First-principles data

When rhombohedral Fr$_4$MgP$_2$ (R$\bar{3}$m) is calculated with DFT-PBEsol, the C44 is 4.12 GPa, the Poisson's ratio from the Hill-averaged bulk and shear moduli is 0.308, the polycrystalline longitudinal sound velocity is 1.987 km s⁻¹, the v$_t$ (polycrystal) is 1.046 km s⁻¹ and the elastic-constant Debye temperature T$_D$ is 97.59 K.

We ran HSE06+D3(BJ) on triclinic C$_8$H$_8$OS$_2$ (P$\bar{1}$) (+1.5% biaxial strain parallel to (001), zero out-of-plane strain) and found that its computed VBM–CBM gap is 2.84 eV.

When hexagonal BaHgGe (P6$_3$/mmc) is calculated with PBEsol+D3(BJ) (remark: doubtful: it includes the strain energy of another functional's geometry), the formation energy from the elements is -0.57 eV per atom.

When orthorhombic Tl$_2$MgFCl$_3$ (Immm) is calculated with r²SCAN+rVV10, the m$_h$* (harmonic average over directions) is 0.659 m_e.

When orthorhombic Rh$_2$Ni$_3$ (Immm) ((001) biaxial strain, ε = -1.5%) is calculated with DFT-PBEsol, the atomic volume is 11.5 Å³/atom.

We ran DFT-PBEsol on tetragonal CoCu$_4$Ag$_4$ (I4/mmm) (remark: not the ground state; without LO-TO splitting) and found that its highest Γ-point phonon frequency is 218 cm⁻¹.

We ran vdW-DF-cx on PbIn2Se2Te2 (I-4m2) and found that its atomic volume is 30.9 Å³/atom.

We ran DFT (r2SCAN) on tetragonal Zr$_3$Ru$_2$Pt (P4/mmm) ((001) biaxial strain, ε = +3%) and found that its DOS near E$_F$ (about ±0.2 eV) is 0.844 states/eV per atom.

When rhombohedral Nb$_3$Ru$_4$In (R$\bar{3}$m) ((0001) biaxial strain, ε = +0.75%) is calculated with DFT (r2SCAN), the DOS near E$_F$ (about ±0.2 eV) is 1.034 states/eV per atom, the strain-induced change in total energy is 2.115 meV per atom and the mean in-plane stress (negative in compression) is 2.609 GPa.

When WNb (Cmmm) is calculated with DFT (r2SCAN), the DOS near E$_F$ (about ±0.2 eV) is 0.668 states/eV per atom, the average electron speed at the Fermi level is 7.090 10⁵ m/s and the relative energy vs. the Cmme polymorph is -11.77 meV per atom.

We ran GW (G₀W₀@r²SCAN) on monoclinic Ag$_2$ZnIn$_2$S$_5$ (Cm) and found that its computed VBM–CBM gap is 1.17 eV.

We ran hybrid DFT (HSE06) on orthorhombic WAs (Cmcm) ((001) biaxial strain, ε = +1.5%) and found that its computed VBM–CBM gap is 0.00 eV.

When tetragonal Zr$_5$Rh$_4$Co (P4/mmm) is calculated with DFT (r2SCAN), the DOS near E$_F$ (about ±0.2 eV) is 0.898 states/eV per atom.

We ran AM05 on BaPb2Te3 (P-3m1) (-0.5% biaxial strain in the (0001) plane) and found that its electron band mass is 0.18 m_e.

We ran MACE-MPA-0 (machine-learned potential) on tetragonal BaMgAg$_5$P$_2$ (P4/mmm) and found that its C44 is 32.91 GPa, its Poisson's ratio from the Hill-averaged bulk and shear moduli is 0.294, its polycrystalline longitudinal sound velocity is 3.930 km s⁻¹, its v$_t$ (polycrystal) is 2.124 km s⁻¹ and its elastic-constant Debye temperature T$_D$ is 260.4 K.

We ran DFT-PBEsol on rhombohedral MgAl$_2$SiO$_6$ (R$\bar{3}$) and found that its ε(0) is 9.7.